First-principles data

AlGaO<sub>2</sub> (Imm2) was studied in RPA@r²SCAN (remark: doubtful: the cell and its end members may not have kept one structure), where its energy of mixing ΔE<sub>mix</sub> (reference states: GaO and AlO, both in space group Immm) equals -48.76 meV atom⁻¹.